Relaxed structures from a DFT study of N2H4 adsorbed on Ru(0001) precovered with 2.9 tmm per nm²

They can include metastable forms and reference structures, such as a clean host or a free molecule. Learned potentials proposed many of the starting structures, and made any amorphous part.

A slab (C12H22N2Ru64), relaxed in rev-vdW-DF2 with the first 32 atoms held:
100
Lattice="10.8425 0 0 -5.4212 9.3898 0 0 0 25" pbc="T T F"
Ru 0 1.565 6
Ru 2.711 1.565 6
Ru 5.421 1.565 6
Ru 8.132 1.565 6
Ru -1.355 3.912 6
Ru 1.355 3.912 6
Ru 4.066 3.912 6
Ru 6.777 3.912 6
Ru -2.711 6.26 6
Ru 0 6.26 6
Ru 2.711 6.26 6
Ru 5.421 6.26 6
Ru -4.066 8.607 6
Ru -1.355 8.607 6
Ru 1.355 8.607 6
Ru 4.066 8.607 6
Ru 1.355 0.783 8.138
Ru 4.066 0.783 8.138
Ru 6.777 0.783 8.138
Ru 9.487 0.783 8.138
Ru 0 3.13 8.138
Ru 2.711 3.13 8.138
Ru 5.421 3.13 8.138
Ru 8.132 3.13 8.138
Ru -1.355 5.477 8.138
Ru 1.355 5.477 8.138
Ru 4.066 5.477 8.138
Ru 6.777 5.477 8.138
Ru -2.711 7.825 8.138
Ru 0 7.825 8.138
Ru 2.711 7.825 8.138
Ru 5.421 7.825 8.138
Ru 0.015 1.561 10.251
Ru 2.719 1.558 10.288
Ru 5.418 1.568 10.282
Ru 8.133 1.558 10.26
Ru -1.341 3.91 10.259
Ru 1.351 3.902 10.256
Ru 4.073 3.906 10.271
Ru 6.763 3.913 10.273
Ru 5.425 6.244 10.263
Ru -2.709 6.263 10.268
Ru 0.005 6.263 10.264
Ru 2.716 6.252 10.278
Ru -4.058 8.608 10.262
Ru -1.36 8.612 10.257
Ru 1.362 8.602 10.261
Ru 4.066 8.593 10.257
Ru 9.433 0.721 12.348
Ru 6.785 0.802 12.291
Ru -0.081 3.107 12.334
Ru 8.143 3.148 12.291
Ru 1.342 5.433 12.328
Ru -1.357 5.472 12.289
Ru 2.721 7.819 12.298
Ru 5.45 7.815 12.288
Ru 1.31 0.753 12.369
Ru 4.089 0.782 12.378
Ru 2.669 3.142 12.352
Ru 5.425 3.125 12.377
Ru 4.075 5.516 12.367
Ru 6.82 5.485 12.359
Ru -2.679 7.817 12.368
Ru 0.053 7.826 12.353
C -0.868 2.696 14.341
C 0.614 0.611 14.445
C 10.114 1.221 14.412
N 2.195 3.607 14.432
N 1.47 4.881 14.41
C 8.935 0.41 14.48
C 4.336 0.595 14.521
H 8.906 2.981 14.504
C 5.468 3.379 14.524
C 5.594 4.816 14.492
C 6.892 5.407 14.514
C 4.443 5.717 14.496
C -2.189 7.739 14.481
C 0.291 7.89 14.516
C -0.989 8.547 14.487
H 8.004 0.896 14.799
H 1.572 2.889 14.823
H 0.54 4.737 14.821
H -1.984 6.711 14.804
H 4.732 6.746 14.767
H 3.616 8.766 14.831
H -4.849 8.957 14.799
H 5.246 1.072 14.89
H 6.346 2.871 14.947
H 7.71 4.775 14.882
H 6.905 6.413 14.925
H 1.14 8.488 14.865
H 3.429 0.982 15.001
H 4.553 2.973 14.958
H 1.988 5.574 14.965
H 0.26 6.892 14.961
H -3.032 8.18 15.026
H 1.354 1.139 15.077
H 3.011 3.705 15.054
H -0.324 3.219 15.159
H 3.657 5.402 15.2

A slab (C12H22N2Ru64), relaxed in rev-vdW-DF2 with the first 32 atoms held:
100
Lattice="10.8425 0 0 -5.4212 9.3898 0 0 0 25" pbc="T T F"
Ru 0 1.565 6
Ru 2.711 1.565 6
Ru 5.421 1.565 6
Ru 8.132 1.565 6
Ru -1.355 3.912 6
Ru 1.355 3.912 6
Ru 4.066 3.912 6
Ru 6.777 3.912 6
Ru -2.711 6.26 6
Ru 0 6.26 6
Ru 2.711 6.26 6
Ru 5.421 6.26 6
Ru -4.066 8.607 6
Ru -1.355 8.607 6
Ru 1.355 8.607 6
Ru 4.066 8.607 6
Ru 1.355 0.783 8.138
Ru 4.066 0.783 8.138
Ru 6.777 0.783 8.138
Ru 9.487 0.783 8.138
Ru 0 3.13 8.138
Ru 2.711 3.13 8.138
Ru 5.421 3.13 8.138
Ru 8.132 3.13 8.138
Ru -1.355 5.477 8.138
Ru 1.355 5.477 8.138
Ru 4.066 5.477 8.138
Ru 6.777 5.477 8.138
Ru -2.711 7.825 8.138
Ru 0 7.825 8.138
Ru 2.711 7.825 8.138
Ru 5.421 7.825 8.138
Ru 5.426 6.261 10.249
Ru 0.02 1.564 10.268
Ru 2.709 1.574 10.272
Ru 5.435 1.562 10.263
Ru 8.128 1.576 10.268
Ru -1.348 3.909 10.261
Ru 1.354 3.905 10.273
Ru 4.07 3.916 10.27
Ru 6.783 3.899 10.282
Ru -2.697 6.259 10.253
Ru 0.001 6.263 10.252
Ru 2.721 6.258 10.264
Ru -4.061 8.605 10.259
Ru -1.353 8.594 10.256
Ru 1.359 8.611 10.258
Ru 4.069 8.595 10.267
Ru 4.067 0.762 12.277
Ru 9.491 0.783 12.286
Ru 1.374 5.475 12.296
Ru 4.109 5.509 12.29
Ru 6.75 5.478 12.292
Ru 1.423 0.78 12.365
Ru 6.834 0.786 12.359
Ru -0.018 3.076 12.356
Ru 5.392 3.136 12.355
Ru 2.738 3.162 12.352
Ru 8.11 3.179 12.368
Ru -1.293 5.48 12.352
Ru -2.734 7.77 12.355
Ru 2.685 7.76 12.361
Ru -0.024 7.864 12.353
Ru 5.39 7.859 12.361
C 7.249 0.519 14.47
C 1.817 0.582 14.492
C -0.381 2.851 14.481
N 4.784 3.04 14.483
N 3.354 3.358 14.486
C 8.047 3.59 14.5
C -1.382 3.89 14.477
C -0.934 5.258 14.469
C 2.321 7.426 14.489
C -3.107 7.529 14.473
C -0.027 8.273 14.473
C 5.375 8.267 14.495
C 1.39 8.53 14.469
C -4.067 8.6 14.481
H 8.302 0.666 14.748
H 3.274 4.371 14.659
H 0.125 5.363 14.744
H 1.852 6.465 14.75
H -3.543 6.556 14.74
H -0.631 9.151 14.748
H 2.884 0.657 14.759
H -0.741 1.861 14.788
H 4.88 2.056 14.766
H 7.419 4.456 14.765
H 4.706 9.076 14.811
H 7.766 2.691 15.047
H 0.549 3.131 14.992
H -1.577 5.948 15.013
H 5.143 7.312 14.981
H -0.329 7.38 15.017
H 3.25 7.584 15.035
H -2.186 7.742 15.013
H 6.604 1.182 15.062
H 1.199 1.284 15.052
H 2.868 2.841 15.236
H 5.293 3.63 15.158

A slab (C12H22N2Ru64), relaxed in rev-vdW-DF2 with the first 32 atoms held:
100
Lattice="10.8425 0 0 -5.4212 9.3898 0 0 0 25" pbc="T T F"
Ru 0 1.565 6
Ru 2.711 1.565 6
Ru 5.421 1.565 6
Ru 8.132 1.565 6
Ru -1.355 3.912 6
Ru 1.355 3.912 6
Ru 4.066 3.912 6
Ru 6.777 3.912 6
Ru -2.711 6.26 6
Ru 0 6.26 6
Ru 2.711 6.26 6
Ru 5.421 6.26 6
Ru -4.066 8.607 6
Ru -1.355 8.607 6
Ru 1.355 8.607 6
Ru 4.066 8.607 6
Ru 1.355 0.783 8.138
Ru 4.066 0.783 8.138
Ru 6.777 0.783 8.138
Ru 9.487 0.783 8.138
Ru 0 3.13 8.138
Ru 2.711 3.13 8.138
Ru 5.421 3.13 8.138
Ru 8.132 3.13 8.138
Ru -1.355 5.477 8.138
Ru 1.355 5.477 8.138
Ru 4.066 5.477 8.138
Ru 6.777 5.477 8.138
Ru -2.711 7.825 8.138
Ru 0 7.825 8.138
Ru 2.711 7.825 8.138
Ru 5.421 7.825 8.138
Ru -2.698 6.257 10.249
Ru 8.126 1.549 10.271
Ru 0.011 1.563 10.264
Ru 2.716 1.56 10.296
Ru 5.42 1.562 10.274
Ru -1.342 3.909 10.268
Ru 1.352 3.901 10.261
Ru 4.074 3.906 10.264
Ru 6.764 3.905 10.266
Ru 5.427 6.247 10.252
Ru 0.004 6.256 10.266
Ru 2.72 6.258 10.266
Ru -4.064 8.613 10.265
Ru -1.348 8.614 10.261
Ru 1.353 8.611 10.255
Ru 4.063 8.609 10.264
Ru 8.125 3.123 12.283
Ru -1.357 5.466 12.289
Ru 1.385 5.458 12.32
Ru 4.126 5.538 12.337
Ru -2.725 7.824 12.283
Ru 2.709 7.821 12.295
Ru 5.43 7.816 12.29
Ru 6.764 0.741 12.373
Ru 9.463 0.742 12.361
Ru 1.346 0.776 12.378
Ru 4.042 0.758 12.375
Ru -0.049 3.13 12.369
Ru 2.712 3.168 12.35
Ru 5.461 3.157 12.375
Ru 6.846 5.49 12.363
Ru -0.024 7.761 12.352
N 2.492 3.783 14.427
N 1.754 5.049 14.403
C 5.991 5.098 14.447
C 4.782 5.948 14.39
C 6.568 0.278 14.485
C 4.068 0.452 14.515
C 9.47 0.594 14.529
C 1.094 0.839 14.528
C -0.222 1.433 14.495
C -0.445 2.882 14.493
C 5.853 3.633 14.466
C 7.281 5.707 14.52
C -0.238 7.607 14.504
C -0.156 9.045 14.486
H 5.046 7.01 14.581
H -1.489 3.127 14.75
H 6.775 3.147 14.821
H 2.331 5.774 14.845
H -3.513 6.755 14.838
H -1.188 7.18 14.845
H 1.927 8.964 14.801
H 8.59 1.075 14.943
H 3.405 3.949 14.869
H 0.877 4.936 14.926
H -2.72 5.096 14.867
H 4.199 8.958 14.882
H -4.319 9.213 14.946
H -2.221 9.288 14.877
H 6.619 1.227 15.033
H 1.89 1.433 14.98
H 4.175 1.435 14.989
H 1.968 3.112 15.004
H 0.632 7.124 14.96
H 5.017 3.251 15.079
H 0.192 3.41 15.223
H 4.049 5.688 15.184

A slab (C12H22N2Ru64), relaxed in rev-vdW-DF2 with the first 32 atoms held:
100
Lattice="10.8425 0 0 -5.4212 9.3898 0 0 0 25" pbc="T T F"
Ru 0 1.565 6
Ru 2.711 1.565 6
Ru 5.421 1.565 6
Ru 8.132 1.565 6
Ru -1.355 3.912 6
Ru 1.355 3.912 6
Ru 4.066 3.912 6
Ru 6.777 3.912 6
Ru -2.711 6.26 6
Ru 0 6.26 6
Ru 2.711 6.26 6
Ru 5.421 6.26 6
Ru -4.066 8.607 6
Ru -1.355 8.607 6
Ru 1.355 8.607 6
Ru 4.066 8.607 6
Ru 1.355 0.783 8.138
Ru 4.066 0.783 8.138
Ru 6.777 0.783 8.138
Ru 9.487 0.783 8.138
Ru 0 3.13 8.138
Ru 2.711 3.13 8.138
Ru 5.421 3.13 8.138
Ru 8.132 3.13 8.138
Ru -1.355 5.477 8.138
Ru 1.355 5.477 8.138
Ru 4.066 5.477 8.138
Ru 6.777 5.477 8.138
Ru -2.711 7.825 8.138
Ru 0 7.825 8.138
Ru 2.711 7.825 8.138
Ru 5.421 7.825 8.138
Ru -1.343 8.603 10.25
Ru 0.01 1.575 10.254
Ru 2.721 1.567 10.272
Ru 5.419 1.571 10.256
Ru 8.128 1.572 10.255
Ru -1.359 3.901 10.265
Ru 1.373 3.916 10.262
Ru 4.071 3.914 10.259
Ru 6.789 3.904 10.291
Ru 2.72 6.247 10.274
Ru 5.424 6.248 10.292
Ru -2.712 6.251 10.268
Ru 0.01 6.258 10.271
Ru -4.064 8.594 10.258
Ru 1.352 8.605 10.252
Ru 4.074 8.596 10.266
Ru 6.8 0.731 12.329
Ru 1.346 0.791 12.284
Ru 9.564 0.753 12.339
Ru 5.438 3.101 12.312
Ru -0.001 3.151 12.291
Ru -1.348 5.442 12.294
Ru 2.668 7.845 12.316
Ru 5.418 7.816 12.304
Ru -2.758 7.854 12.336
Ru 4.084 0.796 12.358
Ru 2.718 3.122 12.361
Ru 8.163 3.067 12.41
Ru 6.811 5.438 12.382
Ru 1.324 5.479 12.363
Ru 4.079 5.494 12.384
Ru -0.053 7.791 12.357
C 7.624 0.058 14.238
C 8.753 0.98 14.404
C -3.002 8.246 14.449
H 2.506 8.377 14.409
C 10.089 0.478 14.471
C 4.081 0.686 14.524
C 8.466 2.416 14.517
C 2.741 3.352 14.501
C 2.594 4.784 14.492
C 1.298 5.384 14.524
C 3.797 5.594 14.534
C -0.552 7.692 14.463
C -1.618 8.669 14.455
N 6.827 5.227 14.585
H 6.338 4.328 14.703
H -2.098 4.795 14.734
H -3.703 9.048 14.711
H -0.888 6.699 14.775
H 4.804 8.816 14.759
H 6.762 0.252 14.892
H 5.047 0.982 14.942
H 0.023 1.148 14.857
H 3.252 1.244 14.946
H 3.719 3.033 14.875
H 0.486 4.734 14.877
H 6.215 5.971 14.934
H 3.645 6.618 14.902
H 7.515 2.604 15.044
H 1.906 2.801 14.957
H -1.545 2.942 15.006
H 1.272 6.379 14.959
H -3.17 7.322 15
H 0.339 8.011 15.012
H 4.58 5.08 15.099
N -2.787 5.273 15.331
H 7.954 4.716 16.187

A slab (C12H22N2Ru64), relaxed in rev-vdW-DF2 with the first 32 atoms held:
100
Lattice="10.8425 0 0 -5.4212 9.3898 0 0 0 25" pbc="T T F"
Ru 0 1.565 6
Ru 2.711 1.565 6
Ru 5.421 1.565 6
Ru 8.132 1.565 6
Ru -1.355 3.912 6
Ru 1.355 3.912 6
Ru 4.066 3.912 6
Ru 6.777 3.912 6
Ru -2.711 6.26 6
Ru 0 6.26 6
Ru 2.711 6.26 6
Ru 5.421 6.26 6
Ru -4.066 8.607 6
Ru -1.355 8.607 6
Ru 1.355 8.607 6
Ru 4.066 8.607 6
Ru 1.355 0.783 8.138
Ru 4.066 0.783 8.138
Ru 6.777 0.783 8.138
Ru 9.487 0.783 8.138
Ru 0 3.13 8.138
Ru 2.711 3.13 8.138
Ru 5.421 3.13 8.138
Ru 8.132 3.13 8.138
Ru -1.355 5.477 8.138
Ru 1.355 5.477 8.138
Ru 4.066 5.477 8.138
Ru 6.777 5.477 8.138
Ru -2.711 7.825 8.138
Ru 0 7.825 8.138
Ru 2.711 7.825 8.138
Ru 5.421 7.825 8.138
Ru -0.001 1.573 10.262
Ru 2.716 1.567 10.257
Ru 5.42 1.569 10.259
Ru 8.138 1.566 10.256
Ru -1.35 3.894 10.253
Ru 1.354 3.908 10.277
Ru 4.071 3.906 10.261
Ru 6.785 3.905 10.277
Ru -2.715 6.269 10.258
Ru 0.016 6.269 10.251
Ru 2.723 6.265 10.277
Ru 5.424 6.264 10.283
Ru -4.063 8.602 10.278
Ru -1.351 8.609 10.274
Ru 1.364 8.605 10.279
Ru 4.071 8.611 10.258
Ru 1.347 0.796 12.3
Ru 6.788 0.797 12.301
Ru 1.392 5.476 12.305
Ru 4.064 5.47 12.306
Ru 6.758 5.451 12.323
Ru -1.345 5.556 12.323
Ru -2.728 7.835 12.308
Ru 0.021 7.835 12.305
Ru 4.063 0.743 12.355
Ru 9.492 0.805 12.372
Ru 2.69 3.122 12.362
Ru 5.424 3.118 12.364
Ru 0 3.193 12.373
Ru 8.118 3.186 12.357
Ru 2.706 7.829 12.38
Ru 5.427 7.816 12.377
C 8.13 4.166 14.328
C -0.182 4.014 14.414
C -1.403 4.83 14.41
C -1.328 6.263 14.438
C 9.545 0.589 14.525
C 4.05 0.744 14.521
C 4.029 2.192 14.503
C 2.77 2.908 14.513
C 5.273 2.936 14.513
C 4.073 8.524 14.524
H 7.292 4.849 14.593
C 2.788 7.847 14.554
C 5.31 7.765 14.55
H -2.228 6.814 14.744
H 0.7 4.582 14.756
H -0.391 6.723 14.777
H 3.141 0.264 14.907
H 4.969 0.288 14.909
H -0.357 0.998 14.916
H 8.658 1.075 14.95
H 1.913 2.329 14.881
H 6.132 2.372 14.897
H 8.029 3.237 14.914
H 5.198 3.947 14.938
H 5.22 6.737 14.924
H 2.807 6.824 14.949
H -0.264 3.07 14.975
H 2.815 3.913 14.954
H -4.672 8.294 14.978
H 1.961 8.445 14.954
N 7.072 1.149 16.922
H 5.129 1.601 17.005
H 7.601 0.316 17.187
H 7.623 1.968 17.204
N 5.799 1.093 17.587
H 5.826 1.553 18.502
